compound & symmetry & system & functional & remark & result \\
\hline
surface reaction CH3CO_ads → CH3C_ads + O_ads on single-crystal Rh(100) & - & - & harmonic transition-state theory on RPBE//rev-vdW-DF2 & - & log10(k1/s⁻¹), forward step, T = 200 °C 3.2; log10(k1/s⁻¹), forward step, T = 300 °C 4.9; log10(k1/s⁻¹), forward step, T = 400 °C 6.1; base-10 logarithm of the per-site reverse rate constant in s⁻¹ at 300 °C and unit coverages 3.5 \\
rhombohedral YOF & #166 & nickel atom occupying an yttrium lattice site & DD-RSH-CAM & - & minimum Ni–O interatomic distance in charge state -2 1.99 Å; off-center displacement of Ni (charge state -2) 1.02 Å; minimum Ni–O interatomic distance in charge state -3 2.01 Å; off-center displacement of Ni (charge state -3) 1.15 Å \\
Ni(acac)2 adsorbed on Ni/Si-terminated NiSi(111) precovered with 3.9 CH3 per nm² & - & 1.54 nm² cell, acac: acetylacetonate & rev-vdW-DF2 & - & shortest interfacial C–Si bond, adsorbate C to surface Si 1.96 Å; shortest interfacial O–Si bond, adsorbate O to surface Si 1.80 Å; shortest interfacial C–Ni bond, adsorbate C to surface Ni 2.20 Å; longest C-C bond length in the adsorbate 1.52 Å; maximum Ni–O bond distance in the adsorbate 1.94 Å; maximum C–O bond distance in the adsorbate 1.46 Å \\
Ru(0001), with a quarter layer of O in hcp hollows (2×2) & - & band of the bend of CH bonded to two C and Pt (the 2nd highest in wavenumber of 5 such; one mode per cell) at the reacting site after the step Pt(MeCp)Me3 → C9H15Pt* + H* (Pt(MeCp)Me3 dissociates at a C-H bond of the ring's methyl), 1.0 nm² cell & DFT-PBEsol & not checked against measurements; the product may have lower forms & integrated IR absorption intensity per cell, polarised along the surface normal 0.0 km/mol \\
subsurface interstitial S under the Si-terminated ZrSi2(021) surface & - & axes c < a < b, 1.6 S atoms/nm², most stable site up to 2.58 Å deep & r²SCAN+rVV10 on rescaled rev-vdW-DF2 geometries & the same calculation in rev-vdW-DF2 missed its lab check on pure metals; metastable, as a structure with a displaced host atom lies over 1 eV lower & E_abs(S) relative to gas-phase H2S minus H2 (negative = energetically favorable) 2.52 eV; energy relative to the S adatom 4.64 eV \\
4H-SiC & - & nitrogen atom occupying a carbon lattice site complexed with a sulfur atom occupying a carbon lattice site, minimum-energy configuration at every charge state & DFT-r2SCAN & not checked against measurements & (+1/0) donor level above the valence band 2.51 eV; shift per unit pressure of the (+1/0) defect level measured from the valence band edge, ET − EV 4 meV/GPa; pressure coefficient of the energy separation from the (+1/0) level up to the CBM -2 meV/GPa \\
F on N's site with added H near the interface of Al2O3 on GaN(0001) & - & interface 1 (Al2O3 on Ga-polar GaN(0001)), 6.2 Å into the GaN & DFT-HSE06 & one site in one model; its depth differs with its charge & total spin moment in charge state +2 1 Bohr magnetons; largest atomic Hirshfeld spin population, on Ga, charge state +2 0.35 Bohr magnetons \\
AlAs (space group F-43m) doped with 6.8×10²⁰ cm⁻³ Ge occupying 3.12% of the Al sublattice & - & periodic charge-neutral doping, pristine r2SCAN lattice constants & DFT-r2SCAN & not checked against measurements & direction-averaged linear strain of the lattice at zero stress 0.115 %; solute lattice expansion coefficient (linear strain per solute number density) 1.68 Å³; calculated band gap change due to dopant-induced lattice strain alone 0.005 eV \\
clean (111) surface of Ag & - & reaction N2H4 → NHNH2* + H* (dissociative adsorption), 1.15 nm² simulation cell & transition-state theory on rev-vdW-DF2//r²SCAN+rVV10 & r2SCAN+rVV10 missed its lab check on barriers & lg(k/s⁻¹), adsorbed state → TS, at 300 °C 0.5; lg(k/s⁻¹), adsorbed state → TS, at 400 °C 2.4 \\
amorphous indium zinc oxide with an atomic In:Zn ratio of 2:1 & - & O atom (bonded to 1 In and 3 Zn; 2.71 Å from the defect) at an O vacancy holding two H (charge 0; as two H on metals; the missing O was bonded to 1 In and 2 Zn; nearest metals Zn at 2.0 Å, In at 2.1 Å, Zn at 2.3 Å, In at 3.4 Å and In at 3.4 Å) & LAK on r²SCAN geometries & such values missed their lab check; a learned potential made the glass & ¹⁷O quadrupole coupling constant (C_Q) -1.36 MHz \\
WSSe (S-W-Se upward) atop WSSe (Se-W-S upward), AbA AbA stacked & - & ε_biaxial = +4%, registry given bottom first, anions in caps & optB86b-vdW & not checked against measurements; sensitive to the choice of valence shells & total energy referenced to the AbA BcB-stacked structure 83.22 meV per unit cell; vdW gap d_vdW (atomic plane to atomic plane) 3.633 Å \\
one Sr atom on free-standing monolayer 1H-TaS2 with O in place of one S of the upper face & - & - & rev-vdW-DF2 & not checked against measurements & Eb(top→bottom) through the sheet, referenced to the landing site 4.21 eV; penetration barrier from below, relative to the landing site 3.66 eV \\
YF3 surface with (010) orientation & - & reaction YBr* + 2 F* → Y vacancy + YF2Br(g) at a top Y atom (originally bonded to 8 F), in-plane supercell area: 1.66 nm2 & ωB97M-V//r²SCAN+rVV10 & not checked against measurements & E_des(etch product) 6.56 eV \\
Hf0.25Zr0.75O2 in the antipolar Pbca structure with a cation-site Ge doping level of 3.12% & - & σ = 0, single SQS configuration, Zr24Hf7GeO64 & r²SCAN+rVV10 & - & mean qB(Ge) 2.48 e; mean qB(Zr) 2.69 e; mean qB(Hf) 2.73 e; mean qB(O) -1.35 e \\
ordered Ga0.75Al0.25P & #215 & beryllium atom occupying a gallium lattice site, alloy with an ordered atomic arrangement & DFT-r2SCAN & - & Bader charge of the Be atom in charge state -1 1.61 e \\
wurtzite AlN & #186 & ruthenium atom occupying an aluminum lattice site, charge 0, spin 1/2, about C1 symmetry, nucleus: Al with 4 N at 1.88 to 1.90 Å, 3.13 Å from the atom with the most spin & PBEsol on HSE06 geometries & - & ²⁷Al nuclear quadrupole coupling constant (NQCC) -1.76 MHz; local spin population from Voronoi analysis 0.004 electrons \\
polar o-Hf0.25Zr0.75O2 with 3.12% of the cations replaced by Mg and 1.56% of the O sites left vacant as compensation & - & stress-free cell, one SQS of composition Zr24Hf7MgO63, uniform +P to -P reversal, polar ↔ spacer layers & DFT-r2SCAN & the same calculation in r2SCAN+rVV10 missed its lab check; real films switch at far lower fields & Ec,int from the path's maximum slope, forward direction 10.1 MV/cm; intrinsic coercive field for backward switching, from the steepest slope of the energy path 8.4 MV/cm \\
the aqueous cleavage of the Si-O bond of Si(OH)F2-OSi(OH)3 (a cluster model of SiO2) by two HF & - & 3 further explicit waters, etchant at 1 mol/L, its parts already together, associative path & r²SCAN-D4/SMD//B3LYP-D4 & this method missed its lab check; in ωB97M-V/SMD it lies below a neighboring minimum, so is no barrier from that side & fourth transition-state free energy with respect to infinitely separated reactants (hydrogen transfer, 25 °C) -14.4 kJ/mol \\
amorphous In-Ga-Zn-O (In:Ga:Zn = 5:1:6) & - & O atom (bonded to 3 In and 1 Zn; 3.24 Å from the defect) at interstitial H (charge +1; as a hydroxyl; nearest metals In at 2.6 Å, In at 2.6 Å, Zn at 2.7 Å, Zn at 2.7 Å and In at 3.0 Å) & HSE06 on r²SCAN geometries & such values missed their lab check; a learned potential made the glass & ¹⁷O quadrupole coupling constant (C_Q) 3.04 MHz \\
amorphous Al2O3 layer between (110)-oriented molybdenum electrodes with an additional 6.2 oxygen atoms per square nanometre & - & C on O's site (0.9 Å outside the electrode's outer plane; nearest its centre are C at 0.0 Å, Al at 1.9 Å and Mo at 2.0 Å) in a stack & PBEsol on r²SCAN geometries & atoms' shifts narrowly missed their lab check; one small model of the interface; the stack has a lower, rebuilt form; includes a wider rearrangement of the stack; atoms move off their sites & initial-state Al 2p XPS shift produced by the defect at a single atomic site 3.7 Å from its center -0.14 eV; initial-state ΔBE(Mo 3d) due to the defect (single atom, lower ΔBE of 2 site types 3.9 Å from defect center) -0.38 eV; initial-state Mo 3d BE shift due to the defect for the atom with the higher of 2 distinct values 3.9 Å from its center 0.27 eV; initial-state Mo 3d XPS shift produced by the defect at a single atomic site 4.0 Å from its center -0.38 eV \\
bare Mo(110) slab & - & surface Mo atom (bonded to H and 10 Mo; level with the adsorbate-free surface's top heavy atom; one of 2 alike) beside the adsorbed product of the step Ti(NMe2)3* → Ti(NMe2)2* + NMe2* (earlier: Ti(NMe2)4 dissociates at its bond to NMe2), surface coverage 0.89 nm⁻² & r²SCAN on r²SCAN+rVV10 geometries & the product may have lower forms & Bader charge on Mo in the ground state 0.00 e; QTAIM charge of Mo in the presence of the core hole, including the hole's charge -0.43 e \\
amorphous In-Ga-Zn oxide (In:Ga:Zn = 3:1:1) & - & O atom (bonded to 1 In, 2 Ga and 1 Zn; to 1 In and 2 Ga without the defect; 2.42 Å from the defect) at an O vacancy holding two H (charge 0; as two H on metals; the missing O was bonded to 2 In and 1 Ga; nearest metals In at 1.8 Å, Ga at 2.0 Å, In at 2.9 Å, Zn at 3.1 Å and In at 3.3 Å) & LAK on r²SCAN geometries & such values missed their lab check; a learned potential made the glass; includes a lasting rearrangement of the glass & ¹⁷O quadrupole coupling constant (C_Q) 3.82 MHz \\
reaction ScCp2Cl* → ScCpCl* + (Cp)* on Al/Sc-terminated Al3Sc(111) precovered with 10.3 H per nm² & - & periodic surface cell of 2.03 square nanometres & harmonic transition-state theory on RPBE//rev-vdW-DF2 & any barrier to entering the layer is left out; DFT didn't follow the whole path; may be too fast, as any rise to the separated fragments isn't counted & log10 γ (reaction probability per gas-phase collision with the surface, no blocking by the layer, 300 °C) -19.3 \\
orthorhombic Hf0.5Zr0.5O2(100) film on an amorphous SiO2 substrate & - & Hf atom (bonded to 6 O at 1.93 to 2.52 Å; 2.4 Å from the defect's centre; 1.4 Å into the orthorhombic Hf0.5Zr0.5O2 from the interface) at an O vacancy (charge +2; 0.4 Å into the orthorhombic Hf0.5Zr0.5O2 from the interface) in a stack & PBEsol ΔSCF on HSE06 geometries & atoms' shifts narrowly missed their lab check; one small model of the interface; the alloy is an ordered stand-in; the frozen core made Hf's shifts 21% too large in test molecules & core-hole screening contribution to the Hf 4f BE shift, referenced to the average over interior sites of defect-free o-Hf0.5Zr0.5O2 0.15 eV \\
α-cristobalite SiO2(101) with 4.9 single silanols per nm² & - & reaction O-Co(iPr-amd)* + H2 → O-CoH* + HiPr-amd (co-reactant's ligand exchange; following O-H* + Co(iPr-amd)2 → O-Co(iPr-amd)* + HiPr-amd; the grafted Co is bonded to one O and one OH of the surface; iPr-amd = N,N'-diisopropylacetamidinato), 1.63 nm² cell & r²SCAN+rVV10 & the reference surface isn't in its lowest form; the reference surface relaxed to a lower form & d(Co-H) of the new bond, product 1.55 Å \\
ZrO2 & #29 & polar orthorhombic cell, lattice parameters b < c < a, shear along [010] on (001), other stresses fully relaxed & DFT-r2SCAN & - & Zr-O bond length (most elongated bond of this type) under a shear strain of 8.8% 2.388 Å; Zr-O bond length (most elongated bond of this type) under a shear strain of 9.6% 2.423 Å \\
clean (010) surface of the β polymorph of Ga2O3 & - & band of the skeletal bend at Mo bonded to Cl and four O (mixed with the skeletal bend at Ga bonded to Cl and three O; one mode per cell) at the reacting site after the step MoO2Cl2 → MoO2Cl* + Cl*, slab model with a cell area of 1.4 nm² & rev-vdW-DF2 & not checked against measurements; other bonds also changed, which the equation doesn't show; the product may have lower forms; less sure, as it couples to atoms that were held & integrated IR absorption intensity per cell, polarised along the surface normal 14 km/mol \\
splitting of H2* into 2 H* on IrAl(110) terminated by both Al and Ir, with N(CH3)2 precoverage of 2.9 per nm² & - & periodic surface cell of 1.02 square nanometres & r²SCAN+rVV10//rev-vdW-DF2 & not checked against measurements & energy of reaction with all species adsorbed separately -1.68 eV \\
protonolysis reaction TaH3F2(g) + H2(g) → TaH4F(g) + HF(g) & - & - & r²SCAN-D4//ωB97X-D3(BJ) & the same calculation in ωB97M-V missed its lab check on transition metals' reaction enthalpies & ΔrH(298 K) 236.5 kJ/mol \\
bare bixbyite Y2O3(111) & - & reaction YCl3(py)2* + 3 H* (on O) → Y vacancy holding 3 H + YCl3(py)2(g) (py = pyridine) at a top Y atom (originally bonded to 5 O), 1.94 nm² cell & ωB97M-V//r²SCAN+rVV10 & not checked against measurements; a state may be metastable & E_des(etch product) 6.43 eV \\
hydroxylated α-Al2O3(0001) slab bearing 15.3 bridging OH per square nanometer of surface & - & band of the symmetric Al-C stretch of CH3 bonded to Al (3 modes per cell) at the reacting site after the step O-SiMe3* + Al2Me6 → O-Al2Me5* + SiMe4 (earlier: SiMe3(NMe2) binds at O-H and loses NMe2 as HNMe2), slab model with a cell area of 1.4 nm² & rev-vdW-DF2 & not checked against measurements; the product may have lower forms; less sure, as it couples to atoms that were held & integrated IR absorption intensity per cell, polarised along the surface normal 19 km/mol \\
baddeleyite-type HfO2 & - & titanium atom occupying a hafnium lattice site complexed with a zirconium atom occupying a hafnium lattice site, charge +1, spin 1/2, about C1 symmetry, nucleus: Ti with 7 O at 1.88 to 2.24 Å, part of the defect, 2.06 Å from the atom with the most spin & DFT-HSE06 & not checked against measurements & CQ(⁴⁷Ti) 11.1 MHz; η 0.18 \\